{"compound": "gas-phase dissociation P(OH)(OiPr)2⁺ → P(OiPr)2 + OH⁺", "method": "ωB97M-V//ωB97X-D3(BJ)", "remark": "not checked against measurements", "ΔE_diss(0 K) [eV]": 9.49}
{"compound": "the gas-phase dissociation YCp2H⁻ → YCp2⁻ + H", "method": "ωB97M-V//ωB97X-D3(BJ)", "remark": "not checked against measurements; spin-contaminated", "ΔE_diss(0 K) [eV]": 3.12}